Calculated properties

Si–O bond cleavage in Si(OH)₃-OSiH₃ (a cluster model of SiO₂) by H₃PO₄ in aqueous solution, +1 explicit H2O, [etchant] = 1 M, associative route / LC-ωPBE-D3(BJ)/SMD//B3LYP-D4 (remark: this method missed its lab check) / Gibbs energy change ΔG for forming the prereaction complex from the separated reactants at 25 °C 14.7 kJ/mol / relative Gibbs energy of TS1 (Si-O formation, 25 °C, separated reactants taken as zero) 46.7 kJ/mol / ΔG for forming the first intermediate, an adduct, from the separate reactants at 25 °C 42.1 kJ/mol / Gibbs energy ΔG of transition state 2 (transfer of hydrogen) relative to the infinitely separated reactants at 25 °C 72.9 kJ/mol / ΔG(separated reactants → adduct Int2) at 25 °C 55.4 kJ/mol / Gibbs free energy of TS3 (Si-O bond cleavage) relative to the separated reactants at 25 °C 64.9 kJ/mol
reconstructed clean β-Si₃N₄(0001), one impact of a neutral 50 eV Ar atom, incident 30° off normal, on a line 0.99 Å from N 1.7 Å below the top and 1.98 Å from Si 1.9 Å below the top, slab at 0 K, depth measured down from the highest host atom, negative above it / r2SCAN molecular dynamics (remark: one trajectory, not a mean) / kinetic energy of the substrate at t = 257.7 fs 7.90 eV / kinetic energy of the substrate at t = 422.7 fs 6.11 eV
wurtzite gallium mononitride [P6₃mc], Mn–P defect pair (MnGa–PN), charge +2, spin 1, about C3v symmetry, nucleus: Ga with 3 N at 1.92 Å and 1 P at 2.27 Å, 3.7 Å from the atom with the most spin, mean of 3 alike / DD-PBE0 on HSE06 geometries (remark: the isotropic part lacks core polarization) / A_iso(⁶⁹Ga) 10.5 MHz / ⁶⁹Ga anisotropic hyperfine parameter b (A∥ = a + 2b) 2.03 MHz
protonolysis reaction Al(CH₃)₂Cl(g) + CH₃SH(g) → Al(CH₃S)(CH₃)₂(g) + HCl(g) / ωB97X-D3(BJ) / entropy of reaction at 298 K and 1 bar -18.2 J/(mol K) / ΔZPE_rxn -3.8 kJ/mol
clean (101) facet of anatase-phase TiO₂, ordered monolayer of the phosphonic acid C6H6F9O3P (R-PO(OH)2 → RPO3H* + H*, R = 1H,1H,2H,2H-perfluorohexyl, H* on a surface anion) / optB88-vdW on rev-vdW-DF2 geometries (remark: this kind of calculation missed its lab check) / surface coverage that minimizes the energy per molecule (out of 2.07, 2.58 and 3.45) 2.58 molecules/nm²
Ru(acac)2(CO)2 adsorbed on Ru(10-15) precovered with 8.9 H per nm², 1.69 nm² cell, acac: acetylacetonate / r2SCAN+rVV10//rev-vdW-DF2 (remark: the same calculation in rev-vdW-DF2 missed its lab check on clean surfaces) / E_ad (negative = bound) -3.25 eV
an extra P atom in amorphous Ru50Ti50, relaxed from the largest voids, mean over sites / r2SCAN meta-GGA (remark: a learned potential made the glass) / Bader partial charge of phosphorus at rest, not at the saddle point -1.07 e / P Bader volume at the local minimum 15.7 Å³ / magnetic moment of P at rest 0 μ_B / relaxed NN distance around P 2.33 Å
indium monophosphide [F4̄3m], O substituting for P at the In core of a 30° Shockley partial, Burgers vector 1/6⟨112⟩, line along ⟨110⟩, glide plane (111), core structure: glide set, with its core atoms paired along the line, one defect per 16.7 Å of line / r2SCAN meta-GGA / d_min(O–X) in bulk, X = any neighboring atom, charge state +1 2.35 Å / Löwdin charge of O in the bulk, charge state +1 -0.72 e